methylated amorphous SiO2 (a model of SiOCH), with 2.8 Si-CH3 and 1.4 OH per nm², tricarbonyl(trimethylenemethane)ruthenium adsorbed on a full inhibitor layer of methanesulfonic acid (bound by MeSO3H + OH* → CH3SO3* + H2O; 0.7 per nm²), 1.45 nm² cell, gas at 10 Pa by transition-state theory on HSE06-D3(BJ)//r²SCAN+rVV10 (remark: not checked against measurements; one patch of a glass that a learned potential made; the slab may have a lower form; with estimated vibrations) -> log10 θ<sub>mol</sub>,eq (fractional, non-reactive) at 250 °C -9.0